| Crystal | Space group | Functional | Energy of formation [eV per atom] |
|---|---|---|---|
| MgB2SiO6 | R-3 | MACE-MPA-0 (machine-learned potential) | -2.72 |
| orthorhombic Al3As2Sb | Pmn2_1 | PET-MAD-S 1.6 (machine-learned potential) | -0.47 |
| cubic AuCuRhZn | F-43m | LDA | -0.19 |
| hexagonal ordered ScSe0.5S0.5 | P6_3/mmc | LDA | -2.03 |